Within r2SCAN, a neutral vacant O site (Va_O) in ferroelectric orthorhombic HfO2 (4a site (0.23, 0.96, 0.75), O-rich conditions) is found to have a defect formation enthalpy ΔHf of 6.58 eV. Within HSE06, O on P's site next to S on P's site in zinc-blende GaP (F-43m) is found to have an Eb for (O_P-S_P)^{2+} formed from O_P^{+} + S_P^{+} (isolated defects minus complex) of -0.20 eV. Within HSE06, AgAs2F12 (P-1) is found to have a calculated monolayer band gap of 3.02 eV. Within r2SCAN, gallium dissolved at low concentration in Ag2CaGe2 (I4/mmm) (remark: it replaces Ag; with a chemical potential of 0.0 eV for the replaced atom) is found to have a heat of solution with respect to the pure elemental solute of -0.27 eV. An O-for-As substitution (O_As) in monoclinic As2Zn (Wyck. 4e, frac. coords [0.07, 0.74, 0.89]) was studied in r²SCAN with HSE06 band edges, where its number of unpaired electrons (q = +1) equals 0.00, its number of unpaired electrons (q = 0) equals 1 and its number of unpaired electrons (q = -1) equals 0.00. Within r²SCAN+rVV10, AgAu2PS4 (I222) is found to have an E_exf of 23.9 meV Å⁻², an energy of exfoliation of 114 meV per atom and an ionisation energy I of the free-standing layer of 5.77 eV. A vacant O site (Va_O) in BBaO4Sb (Pnma) (4c site (0.41, 0.25, 0.58)) was studied in r²SCAN with HSE06 band edges (remark: further charges may be stable), where its (2+/0) thermodynamic transition level above the valence band edge equals 2.45 eV and its (2+/0) thermodynamic transition level below the conduction band edge equals 2.38 eV. Within r2SCAN, a (1 1 0) slab of moganite (O2Si) (C2/c) (Si-terminated, with O beneath) is found to have a Δz of surface Si (positive away from the slab center) of -0.71 Å. A Cl-for-Te substitution (Cl_Te) in zinc-blende TeZn was studied in HSE06 (remark: the host may rearrange around Cl_Te(-1)), where its metastable (0/−) thermodynamic transition level above the valence band edge equals 1.27 eV and its metastable (0/−) thermodynamic transition level below the conduction band edge equals 0.96 eV. A Mg-for-Y substitution (Mg_Y) in C3N6Y2 (R-3c) (chemical potentials set by the host's decomposition products) was studied in r²SCAN with HSE06 band edges (remark: further charges may be stable), where its formation energy in the 0 charge state with the Fermi level at the valence band maximum equals 2.80 eV and its formation energy in the -1 charge state with the Fermi level at the valence band maximum equals 4.06 eV. Within HSE06, N on O's site next to a vacancy of O in cubic Sc2O3 (Ia-3) (remark: N_O–v_O(+6) may not be converged) is found to have a (6+/4+) thermodynamic transition level above the valence band edge of 0.80 eV and a (6+/4+) thermodynamic transition level below the conduction band edge of 4.89 eV. Within r²SCAN+rVV10, hole self-trapping in BiInS3 (P2_1/m) (remark: no self-trapped carrier was found) is found to have a self-trapping energy of 0.00 eV.